Calculated properties

## VW2SiGe5 (space group Cm)
PBEsol results
formation enthalpy: -0.16 eV atom⁻¹